With r2SCAN, we obtain for a Ge_Si-O_i pair in α-quartz silica (#154) (charge 0) a Bader charge on a single O atom at 1.0 Å from the defect centre of -0.67 e, a Bader charge on a single O atom at 1.3 Å from the defect centre of -0.81 e, a Bader charge on a single O atom at 2.1 Å from the defect centre of -1.44 e, a Bader charge on a single O atom at 2.2 Å from the defect centre of -1.45 e, a Bader charge on a single Si atom at 2.5 Å from the defect centre of 3.24 e and a Bader charge on a single O atom at 2.8 Å from the defect centre of -1.44 e.

Calculations on the reaction between adsorbed SiH4 and adsorbed Cl giving adsorbed SiH3 and adsorbed HCl on Si-terminated C49-TiSi2(021) (indexed with a < c < b) with rev-vdW-DF2 (remark: DFT didn't follow the whole path) yield a Si–H distance in the transition state, breaking bond of 2.18 Å, a hydrogen-chlorine distance in the activated complex (bond being formed) of 1.64 Å, an absolute value of the transition-state imaginary frequency, frozen slab of 762 cm⁻¹, a net Bader charge on the adsorbate in the activated complex of -0.52 e and a zero-point vibrational energy correction to the forward reaction barrier of -0.13 eV.

With PBEsol, we obtain for Chevrel-phase lanthanum molybdenum sulfide (r2SCAN structure) a ballistic conductance per unit area across the (0001) plane of 0.224 ×10¹⁵ S/m², a ballistic conductance per unit area across the (10-10) plane of 0.115 ×10¹⁵ S/m², a ballistic conductance per unit area across the (11-20) plane of 0.114 ×10¹⁵ S/m² and a ballistic conductance per unit area across the (10-11) plane of 0.154 ×10¹⁵ S/m².

With RPBE-D3//r2SCAN+rVV10, we obtain for GaCl3 on a clean germanium (100) surface, p(2×2) reconstruction with asymmetric (buckled) dimers (coverage 0.78 per nm², intact) (remark: the same calculation in r2SCAN+rVV10 missed its lab check; counts from the monomer, though the vapour can be largely dimers) an E_ads (negative for stable adsorption) of -1.78 eV.

With r2SCAN with HSE06 band edges, we obtain for interstitial W in 4H-SiC (P63mc) (in the growth that favours it most, with chemical potentials relative to the elements of -0.15 eV for W) (remark: a lower state may be missing; not checked against measurements) a formation energy (charge +2, Fermi level at VBM) of 6.96 eV, a formation energy (charge +1, Fermi level at VBM) of 8.33 eV, a formation energy (charge 0, Fermi level at VBM) of 10.36 eV, a formation energy (charge -1, Fermi level at VBM) of 13.63 eV, a formation energy (charge -2, Fermi level at VBM) of 16.87 eV and a defect formation energy with EF halfway between the VBM and CBM of 9.90 eV.

Calculations on Si in place of one Ta atom in the top plane of the Ta(110) surface with rev-vdW-DF2 (remark: this method missed its lab check on pure metals) yield an energy to replace one tantalum atom with silicon using the elemental solids as reservoirs of -1.11 eV and a segregation energy E_seg with respect to the same type of site at a depth of 4.6 Å (negative if this site is favoured) of -0.57 eV.

With r2SCAN + Landauer transport, we obtain for the Σ17 (223)[1-10] symmetric tilt grain boundary in rock-salt HfN (remark: this method missed its lab check on pure metals' clean boundaries; a lower structure may exist; may not be converged) a Sharvin-corrected specific resistance of 3.35 fΩ m², an electron reflection coefficient R (mean) of 79.8 % and a Landauer–Büttiker conductance per unit area of 0.2382 ×10¹⁵ S/m².

With r2SCAN on r2SCAN+rVV10 geometries, we obtain for a surface Ir atom (bonded to 9 Ir, and to C of the adsorbate; 0.2 Å above the adsorbate-free surface's top heavy atom) beside intact adsorbed COS on bare Ir(111) (coverage 0.98 per nm²) (remark: at best metastable, as a reacted form is lower) a Q_Bader of Ir (ground state) of 0.07 e and a q_Bader(Ir) with the core hole (hole charge included) of -0.09 e.

Calculations on the reaction Mo(CO)6 → Mo(CO)5* + CO at a full inhibitor layer of butanal (bound by butanal → C4H8O*; 0.9 per nm²) on amorphous Si3N4 surface with 4.3 NH2 nm⁻² and 4.3 NH nm⁻² (1.16 nm² cell, gas at 10 Pa) with transition-state theory on r2SCAN+rVV10 (remark: not checked against measurements; its edge-sharing tetrahedra may be unusually reactive; one patch of a glass that a learned potential made; the slab has a lower form; with estimated vibrations) yield an Arrhenius parameter Ea for the rate constant from the adsorbed state at 250 °C of 1.15 eV, a log10 of the prefactor of the reaction from the adsorbed state in s⁻¹ at 250 °C of 12.2, a log10 k_fwd (k_fwd in s⁻¹, adsorbed reactant) at 250 °C of 1.1, a log10 kr (reverse reaction, kr in s⁻¹) at 250 °C of 6.7 and a log10 of the reaction probability per impingement at T = 250 °C of -10.7.

With DD-r2SCAN, we obtain for a F_O-Sn_Hf pair in monoclinic hafnium oxide (#14) (in its lowest form at each charge) (remark: its two charges lie on unlike sites or axes; not checked against measurements) a charge-state transition level (-1/+1) referenced to the VBM of 4.80 eV, a rate of change with pressure of ET − EV for the (+1/-1) level of 50 meV/GPa and a pressure coefficient of EC − ε(+1/-1) of -42 meV/GPa.

With r2SCAN, we obtain for an O atom (bonded to 4 In; 2.46 Å from the defect) at interstitial H (charge -1; as H on metal; nearest metals In at 1.9 Å, In at 1.9 Å, In at 3.0 Å, In at 3.1 Å and In at 3.4 Å) in In-Zn-O in the amorphous phase (In:Zn at. ratio 2:1) (remark: not checked against measurements; a learned potential made the glass; the structure isn't a minimum in HSE06; usually not the lowest form at this charge; without the cell's charged background, about 0.2 eV higher per unit of positive charge; with the core hole its sign may differ) an initial-state oxygen 1s core-electron binding energy minus its mean value in the film without defects of 0.26 eV and an O 1s binding energy shift in the initial-state approximation, relative to the same atom without the defect of -0.40 eV.

Calculations on one added water molecule (whole or as two hydroxyls) in amorphous In-Ga-Zn oxide (In:Ga:Zn = 1:4:1) (at a site beside a void where it rests at charge 0 as a whole molecule, with O bonded to In at 2.31 Å) with DD-PBE0 (remark: a learned potential made the glass; not checked against measurements, and a related check on crystals missed; one site in one model) yield an energy difference ΔE (two hydroxyls minus intact molecule) of 0.09 eV.

Calculations on the gas-phase reaction WCl(NMe2)5 → W(NMe2)5 + Cl with a collision-limit estimate on ωB97M-V//PBE0-D3(BJ) (remark: not checked against measurements; the functionals disagree widely) yield an upper limit of log10 k∞ (k∞ in s⁻¹) at 200 °C of -19.3, an upper limit of log10 k∞ (k∞ in s⁻¹) at 300 °C of -13.0 and an upper limit of log10 k∞ (k∞ in s⁻¹) at 400 °C of -8.6.

Calculations on CH3CH(CH3)NCHCHNC(CH3)CH3 on the Al/Co-terminated (110) surface of CoAl with r2SCAN+rVV10//rev-vdW-DF2 (remark: the same calculation in rev-vdW-DF2 missed its lab check; the slab's lower magnetic state isn't used) yield an E_form (ref. CH4(g), NH3(g), H2(g)) of 6.44 eV.

With B2GP-PLYP-D3(BJ)//ωB97X-D3(BJ), we obtain for the gas-phase dissociation MeSO3H → CH3SO3 + H (parent molecule: methanesulfonic acid) (remark: not checked against measurements) a bond dissociation energy D_0 of 4.54 eV.

With B3LYP-D4/C-PCM, we obtain for the intermediate in the aqueous cleavage of the Si-Si bond of SiH-Si under the dimer of a nine-atom cage cut from Si(100) and capped with H (a cluster model of silicon) by HF (3 further explicit waters, etchant at 1 mol/L, direct path with no adduct; at this point: with the bond broken and a new group on the center) a r(Si–Si_leaving) of 4.012 Å, a length of the new Si-F bond of 1.655 Å and an angle between the newly bound group and the leaving group at the reaction center of 158 °.